Computed values

rigid-ion Morse (force field) predicts that CaO₃Sn [Cmcm] has an energy relative to the R-3 structure of -9.96 meV/atom.